Calculated properties

According to a test of r2SCAN+U's magnetic order (no splitting calculated), MoPO₄ (Cmcm) (remark: not an altermagnet) has a mean AM spin splitting at the HSE06 level of 0.000 eV. According to HSE, Cu₂Y₂O₅ (I4₁/amd) has a mean AM spin splitting at the HSE06 level of 0.080 eV. According to a test of r2SCAN+U+rVV10's magnetic order (no splitting calculated), CuAgK₄SiF₁₂ (Immm) (remark: not an altermagnet) has a mean AM spin splitting at the HSE06 level of 0.000 eV. At the HSE level, V₃O₄ (I4₁/amd) shows a mean AM spin splitting at the HSE06 level of 0.047 eV. According to a test of r2SCAN+U's magnetic order (no splitting calculated), Ti₅Cr₄Si₃O₂₀ (P1) (remark: not an altermagnet) has a mean AM spin splitting at the HSE06 level of 0.000 eV. According to HSE, Pd₂CuF₆ (P2₁/c) has a mean AM spin splitting at the HSE06 level of 0.061 eV. According to a test of r2SCAN+U's magnetic order (no splitting calculated), FeVO4 (P-421m) has a mean AM spin splitting at the HSE06 level of 0.000 eV. At the HSE level, Cm2ZrO5 (C2/c) shows a mean AM spin splitting at the HSE06 level of 0.041 eV. According to HSE, FeTiO3F (Cc) has a mean AM spin splitting at the HSE06 level of 0.142 eV. According to HSE, MnO (manganous oxide) (P6₃/mmc) has a mean AM spin splitting at the HSE06 level of 0.025 eV. At the a test of r2SCAN+U's magnetic order (no splitting calculated) level, V₂TiO₆ (Fdd2) (remark: not an altermagnet) shows a mean AM spin splitting at the HSE06 level of 0.000 eV. At the HSE level, RuTbO₄ (P2₁/c) shows a mean AM spin splitting at the HSE06 level of 0.047 eV. According to a test of r2SCAN+U's magnetic order (no splitting calculated), V₅Sr₃O₁₂ (Ia3̄d) (remark: not an altermagnet) has a mean AM spin splitting at the HSE06 level of 0.000 eV. According to HSE, perovskite scandium chromite has a mean AM spin splitting at the HSE06 level of 0.024 eV. At the a test of r2SCAN's magnetic order (no splitting calculated) level, TcCrO₄ (I4₁md) (remark: not an altermagnet) shows a mean AM spin splitting at the HSE06 level of 0.000 eV. According to a test of r2SCAN's magnetic order (no splitting calculated), MnNiBi₂Sr₂Ge₂O₁₂ (Cc) (remark: not an altermagnet) has a mean AM spin splitting at the HSE06 level of 0.000 eV. According to a study of an altermagnet's splitting in HSE06 (with r2SCAN+rVV10's k-mesh correction), TaAg₂XeF₁₁ (C2/c) (remark: from a coarse k-mesh) has a mean AM spin splitting at the HSE06 level of 0.059 eV. According to HSE, MnNiO₃ (Pnnm) has a mean AM spin splitting at the HSE06 level of 0.052 eV. At the HSE level, Co₂BaO₄ (I4₁/a) shows a mean AM spin splitting at the HSE06 level of 0.075 eV. According to HSE, Co₄Fe₈V₃O₃₀P₃ (C2) has a mean AM spin splitting at the HSE06 level of 0.293 eV. At the a study of an altermagnet's splitting in HSE06 (with r2SCAN+U's k-mesh correction) level, BeCuO₂ (P4₂/mmc) (remark: from a coarse k-mesh) shows a mean AM spin splitting at the HSE06 level of 0.248 eV. According to HSE, Ti₂YO₅ (C2/c) has a mean AM spin splitting at the HSE06 level of 0.025 eV. At the a test of r2SCAN+U's magnetic order (no splitting calculated) level, MnFe3O2(PO4)2 (P-1) (remark: not an altermagnet) shows a mean AM spin splitting at the HSE06 level of 0.000 eV. At the a study of an altermagnet's splitting in HSE06 (with r2SCAN+U's k-mesh correction) level, FeSbO₄ (ferric antimonate) (I4₁md) (remark: from a coarse k-mesh) shows a mean AM spin splitting at the HSE06 level of 0.160 eV.